Computed values

* InGaAl5P7 [R3m], neutral P vacancy (site 5 of 7), 42-atom cell, from the pure elements: r2SCAN+D3(BJ)-ATM (remark: doubtful: it includes the strain energy of another functional's geometry) energy of formation 4.63 eV
* Pb7S5SeTe [Cm], neutral Cu interstitial, 42-atom cell, from the pure elements: MACE-MPA-0 (machine-learned potential) energy of formation 0.66 eV
* G-phase Al16Ni7Ti6, Va_Ti⁰ center, vs. pure elements, 29 atoms/cell: HSE06 (remark: doubtful: it includes the strain energy of another functional's geometry) energy of formation 2.75 eV
* Mo3WSe3Te5 [P1], Va_Te⁰ center (site 5 of 5), vs. pure elements, 24 atoms/cell: HSE06 (remark: doubtful: it includes the strain energy of another functional's geometry) energy of formation 2.85 eV
* Al8Cu3Ni3Ir2 [P4mm], Va_Ir⁰ center (8-fold site), vs. pure elements, 32 atoms/cell: MACE-MPA-0 (machine-learned potential) energy of formation 2.01 eV
* NbTi4ZrN6 [P3m1], Va_N⁰ center (site 3 of 6), vs. pure elements, 48 atoms/cell: mBEEF (remark: doubtful: it includes the strain energy of another functional's geometry) energy of formation 2.74 eV
* Ba8Sr2Ca [P-1], neutral Sr vacancy, 33-atom cell, from the pure elements: AM05 (remark: doubtful: it includes the strain energy of another functional's geometry) energy of formation 2.53 eV
* MgBi2 [C2/m], neutral Bi vacancy (12-fold site), 36-atom cell, Bi-rich: r2SCAN (remark: doubtful: the cells may differ in a second way, such as a distortion that only some of them made, so their differences needn't come from the stated change) energy of formation 0.08 eV
* MgLa2Zn3Al4 [P-4m2], neutral Zn vacancy (4-fold site), 30-atom cell, from the pure elements: N12 (remark: doubtful: it includes the strain energy of another functional's geometry) energy of formation 2.56 eV
* Cs3RbK2Bi2 [P3m1], neutral F interstitial, 32-atom cell, from the pure elements: HSE06 (remark: doubtful: it includes the strain energy of another functional's geometry) energy of formation -4.28 eV
* Al3Cu2Rh [P-3m1], N_i⁰ center, vs. pure elements, 36 atoms/cell: LDA (remark: doubtful: it includes the strain energy of another functional's geometry) energy of formation -0.24 eV
* InAu6Cr [P4/mmm], Au_In⁰ center, vs. pure elements, 32 atoms/cell: HSE06 (remark: not the ground state; doubtful: it includes the strain energy of another functional's geometry) energy of formation 0.40 eV